Q: What does OFR2 give for MnAg₂ (space group P4/nmm) (remark: not the ground state)?
A: The density of states N(E) averaged over approximately E_F ± 0.2 eV is 0.394 states/eV per atom and the largest local magnetic moment (spin contribution) is 3.458 μB.

Task: estimate the HSE06 result for V3Ta5 (space group P4/mmm).
Answer: density of states N(E) averaged over approximately E_F ± 0.2 eV 1.254 states/eV per atom

Task: estimate the r2SCAN result for Co2IrSi3 (space group P4/mmm) (on the lattice of Ru2IrSi3).
Answer: density of states N(E) averaged over approximately E_F ± 0.2 eV 0.281 states/eV per atom, near-E_F spin polarization 55.85 % and largest local magnetic moment (spin contribution) 1.180 μB

Q: What does PBEsol give for Pt2Co3 (space group R-3m) (on the lattice of Pt2Cu3)?
A: The density of states N(E) averaged over approximately E_F ± 0.2 eV is 1.017 states/eV per atom, the near-E_F spin polarization is -63.76 % and the largest local magnetic moment (spin contribution) is 1.918 μB.